Computed values

Task: estimate the PBE result for ordered Mg<sub>0.5</sub>Hg<sub>0.5</sub>F<sub>2</sub> (Cmmm, #65).
Answer: density 5.790 g/cm³, mean distance to the nearest neighbour 2.074 Å, lattice constant a 7.193 Å, lattice constant b 7.271 Å, lattice constant c 3.300 Å and mean distance from the Hg site to its 6 nearest neighbours 2.334 Å